{"formula": "NbKRb2O4", "sg": "I-42m", "xc": "sX-LDA", "calculated VBM–CBM gap [eV]": 4.46}